formula  symmetry  case  method  remark  result  measured
Sn2ZnCdO6  R3, no. 146  Sb at the Sn position (site 1 of 2), 1 of 8 replaced  rev-vdW-DF2  -  calculated maximum bandgap in the neighbourhood of the Fermi energy 1.064 eV; calculated energy gap between occupied and unoccupied states 0.000 eV  -
TaMo3S6Se2  P3m1, no. 156  neutral Se antisite on the S site (site 1 of 6), periodic cell with 36 atoms  PBE+D3(BJ)  -  mean density of states in a window of roughly ±0.4 eV centred on EF 0.181 states/eV per atom  -
InBiSb4Te9  Cm, no. 8  two-dimensional (2D) nanosheet, 1L  PBE+D3(BJ)  -  ⟨dNN⟩ 2.999 Å; thickness d from the bottommost to the topmost atom 7.452 Å; lattice parameter along the a axis 4.255 Å; lattice constant b 22.06 Å  -
Ti4CN (100) surface  Cmmm, no. 65  d_slab = 10.6 Å  r2SCAN meta-GGA  -  mean density of states in a window of roughly ±0.2 eV centred on EF 0.833 states/eV per atom  -
Si3C  P-4m2, no. 115  -  GFN1-xTB (tight binding)  -  mean density of states in a window of roughly ±0.4 eV centred on EF 0.108 states/eV per atom  -
Ge2BiSb3Te8  Pm, no. 6  -  rev-vdW-DF2  -  lattice parameter along the a axis 7.457 Å; lattice constant b 4.294 Å; c 14.04 Å; density 6.535 g/cc; ⟨dNN⟩ 2.984 Å; lattice angle β of the conventional cell 100.2 °  -
titanium (001) surface  Fm-3m, no. 225  d_slab = 6.1 Å  r2SCAN meta-GGA  -  E_surf 1.79 J m-2  Ti (P63/mmc): mean surface energy = 1.7 J/m²
AlAuC2N4  C2/m, no. 12  -  DFT-LDA  -  calculated maximum bandgap in the neighbourhood of the Fermi energy 1.788 eV; calculated energy gap between occupied and unoccupied states 1.788 eV  -
Ge2SiC3  Cm, no. 8  Sb at the Ge position (3-fold site), 1 of 12 replaced  r2SCAN meta-GGA  -  energy of substitution 2.34 eV  -
Pt3Ni3ZrHf5Ge6  Pmm2, no. 25  -  PET-OMat-S (machine-learned potential)  -  formation energy from the elements -0.84 eV atom⁻¹  -
CuAgAs2S2 (100) surface  Pmn2_1, no. 31  d_slab = 5.7 Å  PET-OMat-S (machine-learned potential)  -  E_surf 0.27 J m-2  -
Sb2SeTe2  R3m, no. 160  two-dimensional (2D) nanosheet, 3L  PBE+D3(BJ)  -  ⟨dNN⟩ 2.948 Å; thickness d from the bottommost to the topmost atom 26.74 Å; mean interlayer distance 9.753 Å  -
SnSi2Ge3  Imm2, no. 44  -  PET-OMAD-S (machine-learned potential)  -  Voigt–Reuss–Hill shear modulus 34.13 GPa; VRH Young's modulus 87.43 GPa; Voigt-Reuss-Hill Poisson ratio ν_VRH 0.281; theoretical Vickers hardness (Hv, empirical model) 5.154 GPa; longitudinal wave velocity of the polycrystalline aggregate 4.905 km s⁻¹; S-wave velocity of the polycrystalline material 2.708 km s⁻¹  -
ZnCaC2O6  R-3, no. 148  -  DFT (PBE)  -  calculated band gap 4.05 eV  -
AlIn2AsSb2  P3m1, no. 156  S at the Sb position (next to 1 Al and 3 In), 1 of 8 replaced  DFT (PBEsol)  -  energy of substitution -0.61 eV  -
Ni2Pd3VGe3  Amm2, no. 38  -  SevenNet-l3i5 (machine-learned potential)  doubtful: it relaxed to a cell whose proportions differ from the given one's by over 8%  Debye temperature from elastic wave velocities 277.1 K  -